{"compound": "Ba2PdUS5", "space_group": "Cmc21", "method": "r²SCAN+rVV10", "unscreened plasma frequency [eV]": 1.94, "root-mean-square Fermi velocity [×10⁵ m/s]": 2.86, "ρλ [×10⁻¹⁶ Ω m²]": 41.9, "plasma frequency along the direction where it is lowest [eV]": 0.22, "ωp,max [eV]": 3.23, "best-axis ρλ [×10⁻¹⁶ Ω m²]": 15.3}
{"compound": "yavapaiite (FeKO8S2)", "method": "r²SCAN+U", "single-crystal elastic constant C46 [GPa]": 0.4}
{"compound": "ErNi10Si2", "space_group": "P4/nmm", "method": "r²SCAN", "silicon electric field gradient (Vzz) [×10²¹ V/m²]": -3.05, "asymmetry parameter η of the Si EFG tensor": 0.59}
{"compound": "AuBi2Pd", "space_group": "P-3m1", "method": "r²SCAN", "ρλ along the worst axis [×10⁻¹⁶ Ω m²]": 17.0}